Computed values

When rock-salt SiC [Fm-3m] is calculated with r2SCAN (remark: doubtful: it includes the strain energy of another functional's geometry), the ΔE relative to P63mc (form 1) is 855.1 meV atom⁻¹.
We ran PBEsol on wurtzite zinc sulfide [P6<sub>3</sub>mc] (initially wurtzite) and found that its ΔE relative to P63mc (form 1) is 1.87 meV atom⁻¹.